DFT results

At the DD-RSH-CAM level, C on Cd's site in Mg3CdTe4 [P-43m] (an ordered alloy) shows an emission width at 300 K (electron capture at charge +1) of 0.32 eV.